First-principles data

1. OH-terminated m-HfO₂(1̄11) (terminal OH: 2.3 nm⁻², bridging OH: 2.3 nm⁻²), surface Hf atom (bonded to 6 O and H; 1.9 Å below the adsorbate-free surface's top heavy atom) beside intact adsorbed SiH3Cl, coverage 0.76 per nm²: PBEsol ΔSCF on r2SCAN+rVV10 geometries (remark: its lab check passed, but had no case like this; partly dissociated, with a bond stretched by over 18%; its calibration, in a metal, may not carry over; at best metastable, as a reacted form is lower; less sure for a transition metal in a compound) Hf 4f7/2 core-level binding energy (CLBE, from the surface's pre-adsorption vacuum level, aligned to one measured peak) 21.02 eV